Computed values

compound & case & theory & remark & activation energy for reaction out of the adsorbed state from the Arrhenius equation at 250 °C [eV] & base-10 logarithm of the unimolecular rate constant from the adsorbed state in s⁻¹ at 250 °C & log10 of the back-reaction rate constant in s⁻¹ at 250 °C & log10 of the reaction probability per surface collision at 250 °C \\
\hline
amorphous SiO2 film surface with an areal OH density of 4.1/nm² & reaction O-H* + Ru(EtCp)2 → O-Ru(EtCp)* + EtCpH (Ru(EtCp)2 = bis(ethylcyclopentadienyl)ruthenium) at a full inhibitor layer of butyl(dimethylamino)dimethylsilane (bound by SiMe2(nBu)(NMe2) + H* → SiC6H15* + C2H7N; 2.1 per nm²), 1.45 nm² cell, gas at 10 Pa & transition-state theory on HSE06-D3(BJ)//r2SCAN+rVV10 & not checked against measurements; an unconfirmed saddle; one patch of a glass that a learned potential made; the slab has a lower form; with estimated vibrations & 2.92 & -17.0 & 8.0 & -28.9 \\
OH- and NH-terminated β-Si3N4(0001) (6.0 OH/nm², 6.0 NH/nm²) & reaction OH* + EtOH → OEt* + H2O (EtOH = ethanol), 1.50 nm² cell, gas at 10 Pa & transition-state theory on rev-vdW-DF2//r2SCAN+rVV10 & this method missed its lab check on sticking probabilities; the slab has a lower form & 2.00 & -7.3 & -4.8 & -18.0 \\